Computed values

DFT (r2SCAN) predicts that migration of Sn atoms through the bulk ruthenium lattice (remark: this method missed its lab check) has an energy of the substitutional Sn above the most stable state of Sn there of 0.00 eV and an energy of the pair of substitutional Sn and a vacancy on Ru sites above the most stable state of Sn there of 2.25 eV.

DFT (PBEsol) gives diffusive transport of Sn in a bulk bcc Mo matrix (remark: the same calculation in r2SCAN missed its lab check) an energy of the substitutional Sn above the most stable state of Sn there of 0.00 eV and an energy of the pair of substitutional Sn and a vacancy on Mo sites above the most stable state of Sn there of 2.34 eV.